With HSEsol, we obtain for tetragonal Mg2HfPb (space group No. 123) a volume per atom of 21.2 Å³ per atom.
With DFT-PBEsol, we obtain for orthorhombic PbCd4S5 (space group No. 44) a formation energy of -0.55 eV atom⁻¹.
Calculations on monoclinic Ba3Li3CdAu4 (space group No. 8) with PET-MAD-S 1.6 (machine-learned potential) yield a lowest zone-centre optic mode frequency (negative when imaginary) of 29.79 cm-1.
Calculations on rhombohedral In4AlP4Sb (space group No. 160) (-1% uniaxial strain along [0001]) with MACE-MPA-0 (machine-learned potential) yield a volume per atom of 26.8 Å³ per atom.
Calculations on tetragonal KAlSe2 (space group No. 140) (+2.4% biaxial strain in the (001) plane) with PBEsol+D3(BJ) yield a volume per atom of 24.6 Å³ per atom.
Calculations on trigonal Co3Ti2Si (space group No. 164) with PET-OMat-S (machine-learned potential) yield a C44 of 82.75 GPa, a Poisson's ratio (Voigt–Reuss–Hill average) of 0.287, a speed of sound (longitudinal, polycrystalline) of 6.678 km s⁻¹, a S-wave velocity of the polycrystalline material of 3.648 km s⁻¹ and a Debye characteristic temperature from elastic data of 524.0 K.
With MACE-MPA-0 (machine-learned potential), we obtain for rhombohedral GdNiIn4Ge2 (space group No. 166) (remark: without LO-TO splitting) a top zone-centre optical mode of 178 cm-1.
With HSE06+D3, we obtain for triclinic C18H10S4 (space group No. 2) (at 6 GPa) a volume per atom of 9.6 Å³ per atom.
Calculations on tetragonal CsFe2Bi2 (space group No. 139) with optB88-vdW yield a magnetization M of 0.89 μB per atom.
With HSEsol, we obtain for orthorhombic Al2PoTe2 (space group No. 44) a computed electronic band gap of 1.12 eV.
With DFT (LDA), we obtain for rhombohedral V3Mo3RhGa (space group No. 146) a density of states N(E) averaged over approximately EF ± 0.2 eV of 1.264 states/eV per atom.
With DFT-r2SCAN, we obtain for tetragonal In4Ga2Sb3As3 (space group No. 115) a formation energy of -0.28 eV atom⁻¹.
Calculations on hexagonal Ti3Cu2In3 (space group No. 189) with DFT-PBEsol yield a lowest zone-centre optic mode frequency (negative when imaginary) of 86.13 cm-1.
With DFT-r2SCAN, we obtain for orthorhombic Cd3STe2 (space group No. 44) a cell length a of 4.486 Å, a unit-cell edge length b of 13.46 Å, a unit cell dimension c of 6.291 Å, a volumetric mass density of 5.458 g cm⁻³ and an average nearest-neighbor distance ⟨dNN⟩ of 2.651 Å.
With r²SCAN+SOC, we obtain for monoclinic Pd3TaTeSe7 (space group No. 6) (+1.2% uniaxial strain along [001]) a density of states N(E) averaged over approximately EF ± 0.4 eV of 0.370 states/eV per atom.
Calculations on Sc6MoO12 (space group R-3) with PET-OMat-S (machine-learned potential) yield a C44 of 88.30 GPa, a Poisson's ratio (Voigt–Reuss–Hill average) of 0.304, a speed of sound (longitudinal, polycrystalline) of 7.810 km s⁻¹, a S-wave velocity of the polycrystalline material of 4.144 km s⁻¹ and a Debye characteristic temperature from elastic data of 609.0 K.